formula	symmetry	expt.	functional	result
Zn2SnSe4	I-4	-	MACE-MPA-0 (machine-learned potential)	bulk elastic modulus 34 GPa
TiTa2C2	Immm	-	DFT (PBEsol)	electron-phonon resistivity at 300 K 21.9 μΩ·cm
HfTiAg	P4/nmm	-	DFT (PBEsol)	E_f -0.08 eV/atom
Ca2LaNbO6	R3	Ca(La0.5Nb0.5)O3 (alloy, perovskite, P21/c): static permittivity = 23 (ceramic, microwave frequency)	DFT (PBEsol)	εs 21.8